[DFT-PBE] wurtzite CuI, +0.8% uniaxial strain along [0001]: energy relative to the unstrained cell = 0.279 meV/atom, uniaxial stress, positive in tension = 0.477 GPa
[BLYP] InGaAl₂N₄ [Pm, no. 6]: energy of formation = -0.92 eV/atom
[DFT (LDA)] WMoO₆ [P4/mmm, no. 123], at 12 GPa: density of states within about 0.2 eV of the Fermi level = 0.066 states/eV per atom
[PET-OMAD-S (machine-learned potential)] anti-Ruddlesden–Popper Ca₄As₂O [I4/mmm, no. 139]: elastic constant C44 = 39.03 GPa, Poisson's ratio (Hill average) = 0.208, longitudinal speed of sound in a polycrystal = 5.755 km/s, transverse speed of sound in a polycrystal = 3.495 km/s, elastic Debye temperature = 409.7 K